Calculated properties

We ran transition-state theory on r²SCAN+rVV10 on a single Sb adatom at an A step (with a square microfacet) of Al(111) (remark: this method missed its lab check on barriers; the prefactor is assumed, and may be tenfold off) and found that its push-out rate per path for descending the step at 25 °C is 6900 s⁻¹, its push-out rate per path for descending the step at 100 °C is 350000 s⁻¹, its push-out rate per path for descending the step at 250 °C is 3.1e+07 s⁻¹ and its push-out rate per path for descending the step at 400 °C is 3.7e+08 s⁻¹.